Calculated properties

At the PET-MAD-S 1.6 (machine-learned potential) level, a (010)-oriented VNbO$_5$ surface (space group Cm) (7.4 Å thin film) shows a surface energy of 0.4 J m-2.
According to PET-MAD-S 1.6 (machine-learned potential), a (11$\bar{2}$0)-oriented ordered Hf$_{0.5}$Zr$_{0.5}$N surface (space group P$\bar{6}$m2) (7.9 Å thin film) has a surface energy of 2.7 J m-2.
At the PBE+D3 level, a (10$\bar{1}$0)-oriented wurtzite aluminium nitride surface (space group P6$_3$mc) (13.5 Å thin film) (remark: doubtful: it includes the strain energy of another functional's geometry) shows a surface energy of 2.5 J m-2.
At the PBE level, a (11$\bar{2}$0)-oriented Sn$_2$NiPtZr$_2$ surface (space group R3m) (8.9 Å thin film) shows a surface energy of 1.7 J m-2.
At the EAM (force field) level, the (010) surface of W2Mo3 (space group Fmmm) (6.7 Å film) shows a surface energy of 2.3 J m-2.
According to EAM (force field), the (001) surface plane of nickel monoaluminide (NiAl) (space group Pmmn) (10.2 Å thin film) has a surface energy of 1.7 J m-2.
At the PBEsol level, the (11-20) surface of Hg5Se2Te3 (space group R3m) (6.8 Å film) shows a surface energy of 0.2 J m-2.
According to LDA, a (0001)-oriented hcp elemental manganese surface (space group P6$_3$/mmc) (16.1 Å thin film) (remark: doubtful) has a surface energy of 3.4 J m-2.
At the PBE level, the (100) surface of GaAlN2 (space group Pmn21) (6.3 Å film) shows a surface energy of 1.9 J m-2.
According to AM05, a (11$\bar{2}$0)-oriented ordered Hg$_{0.5}$Zn$_{0.5}$S surface (space group P3m1) (5.9 Å thin film) (remark: doubtful: it includes the strain energy of another functional's geometry) has a surface energy of 0.3 J m-2.
According to MEAM (force field), the (0001) surface plane of titanium (Ti) (space group P6/mmm) (7.5 Å thin film) has a surface energy of 2.2 J m-2. Experiment gives Ti (P63/mmc) a mean surface energy of 1.7 J/m².
According to PBE, the (100) surface of Li2BaSi (space group Pmmn) (7.0 Å film) has a surface energy of 0.7 J m-2.
At the PET-OMat-S (machine-learned potential) level, the (110) surface plane of dimagnesium silicide (Mg$_2$Si) (space group Fm$\bar{3}$m) (4.5 Å thin film) shows a surface energy of 0.7 J m-2.
According to EAM (force field), a (110)-oriented L21 AlFeCo$_2$ surface (4.0 Å thin film) has a surface energy of 1.6 J m-2.
According to PET-OMat-S (machine-learned potential), a (11$\bar{2}$0)-oriented Nb$_2$CN surface (space group P3m1) (8.1 Å thin film) has a surface energy of 1.4 J m-2.
At the PBEsol level, a (11$\bar{2}$0)-oriented WZrC$_2$ surface (space group P$\bar{6}$m2) (9.1 Å thin film) shows a surface energy of 2.7 J m-2.